CoBe3 (space group Pm-3n) / r2SCAN / net magnetization: 0.00 μB per atom